First-principles data

When FeNi3S4 in P-43m (+1% biaxial strain in the (001) plane) is calculated with PBEsol+DMFT, the largest persistent d-electron local moment in the paramagnet is 0.635 Bohr magnetons, the largest instantaneous d-shell moment m_inst is 1.902 Bohr magnetons and the quasiparticle mass enhancement factor m*/m_b is 1.565.